{"formula": "MgO", "case": "Mg-site vacancy, charge +2, spin 2, about D4h symmetry, nucleus: Mg with 6 O at 2.06 to 2.13 Å, 2.13 Å from the atom with the most spin, mean of 4 alike", "xc": "DD-PBE0 on HSE06 geometries", "remark": "HSE06, which gave the structure, may spread the hole too far", "magnesium-25 quadrupole coupling constant eQV_zz/h [MHz]": -3.52, "Voronoi spin population of the atom [electrons]": -0.009}
{"formula": "alpha-quartz SiO2", "case": "Si-site Mg adjacent to Si-site B, charge -2, spin 1/2, about C1 symmetry, nucleus: Mg with 4 O at 1.87 to 2.00 Å, part of the defect, 2.0 Å from the atom with the most spin", "xc": "HSE06", "magnesium-25 quadrupole coupling constant eQV_zz/h [MHz]": 9.84, "ηQ": 0.40, "Voronoi spin population of the atom [electrons]": -0.001, "s-projected spin magnetization within the atom's PAW sphere [electrons]": -0.001, "p-projected spin magnetization within the atom's PAW sphere [electrons]": -0.001}